ZrPtSSe3 (Pm)
functional: DFT-LDA
calculated band gap: 0.17 eV

AlInSc2N4 (R-3m), (0001) in-plane biaxial strain of +1.5%
functional: HSE06 hybrid DFT
calculated band gap: 2.54 eV